First-principles data

NdGdZn₂As₂O₂ in P4mm
functional: r2SCAN shifted to the HSE06 gap
remark: 4f levels left out
theoretical onset above band gap: 0.90 eV
onset of direct absorption at 10 per μm: 3.06 eV
direct absorption at 589 nm: 0.21 per μm
efficiency of an ideal solar cell 0.5 μm thick by direct absorption: 10.0 %

BiSCl (bismuth sulfochloride) in Pnma
functional: r2SCAN+rVV10 shifted to the HSE06 gap
theoretical onset above band gap: 0.23 eV
onset of direct absorption at 10 per μm: 3.24 eV
direct absorption at 589 nm: 0.00 per μm
efficiency of an ideal solar cell 0.5 μm thick by direct absorption: 7.2 %